Simulation summary

Crystal & Space group & System & Functional & Work function Φ [eV] \\
\hline
Ru2PtNi & C2/m & (010) surface, 5.4 Å film & GGA-PBE & 4.8 \\